DFT results

r2SCAN gives HfSnSi₂O₇ (C2, monoclinic) a highest LO frequency of the IR-active modes of 1078 1/cm.